Formula & Space group & Case & Theory & Result \\
\hline
NbTaAl6 & C2/m & +2% biaxial strain in the (001) plane & PET-OMat-S (machine-learned potential) & E_strain 9.840 meV atom⁻¹; average in-plane stress (tensile positive) 4.746 GPa \\
β-quartz SiO2 & - & ε_biax = +1.5% in the (0001) plane, all other strains zero & PET-OMat-S (machine-learned potential) & E_strain 5.433 meV atom⁻¹; average in-plane stress (tensile positive) 4.073 GPa \\
CaSO4 & F-43m & +1% uniaxial strain along [111] & r2SCAN & E_strain 0.187 meV atom⁻¹; uniaxial normal stress (compression negative) 0.259 GPa \\
InFeNP & Pmm2, no. 25 & under biaxial strain of -3% in the (001) plane & PET-OMAD-S (machine-learned potential) & E_strain 10.26 meV atom⁻¹; average in-plane stress (tensile positive) -1.605 GPa \\
AlB3Sb4 & P-43m, no. 215 & under +2.25% shear between [001] and [110] & r2SCAN & E_strain 2.309 meV atom⁻¹; σ_shear 1.565 GPa \\
SnSiO4 & Cmmm, no. 65 & under biaxial strain of -3% in the (001) plane & r2SCAN & E_strain 27.21 meV atom⁻¹; average in-plane stress (tensile positive) -15.42 GPa \\
TaNbAsP & Imm2, no. 44 & under biaxial strain of -0.75% in the (001) plane & r2SCAN & E_strain 2.191 meV atom⁻¹; average in-plane stress (tensile positive) -2.748 GPa \\
In2AlGaSSe3 & P3m1, no. 156 & +0.8% uniaxial deformation along [1-100] & PET-MAD-S 1.6+D3(BJ) (machine-learned potential) & E_strain 0.382 meV atom⁻¹; uniaxial normal stress (compression negative) 0.584 GPa \\